Formula  Space group  Case  measured  Method  Remark  Result
MgZrO3  Cm  -3.6% biaxial strain in the (001) plane, other dimensions held  -  r2SCAN meta-GGA  -  hole mass (harmonic mean over directions) 1.580 m_e; energy relative to the unstrained cell 39.99 meV/atom; mean in-plane stress, positive in tension -15.05 GPa
NaLiAs2Se4  Cm  +2% uniaxial strain along [010], other dimensions held  -  HSE06 hybrid DFT  -  theoretical smallest direct gap 0.915 eV
CdHgZnTe3  P3m1  -  -  DFT (PBE)  -  volume 34.7 Å³ per atom
Ta2WCN2  Pm  (010) in-plane biaxial strain of -2.4%  -  DFT (PBE)  -  volume 11.0 Å³ per atom
L10 NiFe  P4/mmm  at 3 GPa  -  EAM (force field)  without LO-TO splitting  highest zone-center phonon frequency 311 cm⁻¹
In2SbP  P-4m2  -  -  DFT (PBE)  -  formation energy -0.13 eV per atom
InGaSb2  P3m1  (0001) in-plane biaxial strain of +1%  -  WC  without LO-TO splitting  highest zone-center phonon frequency 208 cm⁻¹
HfSiO4  P-421m  at 10 GPa  HfSiO4 (amorphous) at ambient pressure: band gap = 6.0 eV  DFT (PBEsol)  -  theoretical band gap 3.03 eV
NiAs-type niobium monosulfide  P63/mmc  -  -  r2SCAN meta-GGA  without LO-TO splitting  highest zone-center phonon frequency 379 cm⁻¹
MgSn3O4  P4mm  -  -  r²SCAN+rVV10  -  volume 17.2 Å³ per atom
ZrTi2VSi4  Pmmm  at 6 GPa  -  r²SCAN+D3(BJ)-ATM  -  density of states within about 0.2 eV of the Fermi level 0.518 states/eV per atom
GeSiN2O  Cm  (001) in-plane biaxial strain of +3%  -  DFT (PBE)  -  theoretical band gap 2.95 eV